Calculated properties

compound, symmetry, system, theory, result
magnesium cyanamide (MgCN₂), R3̄m, -2% uniaxial strain along [11-20], GGA-PBEsol, "frequency of the lowest Γ-point optical mode (negative values denote imaginary frequencies) 253.8 cm^-1; κl,avg (300 K) 25.21 W/m-K; κ_lat ⊥ c at 300 K 23.81 W/m-K; isotopically pure lattice thermal conductivity κ_pure at 300 K, averaged over x, y and z 25.99 W/m-K"
CdHg4Se5, I-4, -, MACE-MPA-0 (machine-learned potential), formation energy from the elements -0.30 eV/atom
SrGa2O4, P21/m, -, HSE06+BSE, 589 nm refractive index with excitonic contributions included 1.979
HfV2SiC4, P3m1, -, HSE12, DOS within ~0.2 eV of EF 0.207 states/eV per atom